{"compound": "HfMn2Ni9", "space_group": "P4/mmm", "system": "+1.5% uniaxial strain along [100]", "method": "HSE", "DOS within ~0.4 eV of EF [states/eV per atom]": 0.239, "spin polarisation in the vicinity of the Fermi level [%]": -21.58, "largest local magnetic moment (spin contribution) [μ_B]": 3.977}
{"compound": "CuIO6Sr", "space_group": "#163", "system": "-3% biaxial strain in (0001), no Poisson relaxation", "method": "r²SCAN", "remark": "doubtful: the average over energy may be far from the value at the Fermi level itself, and can even change the other way", "DOS within ~0.4 eV of EF [states/eV per atom]": 0.550}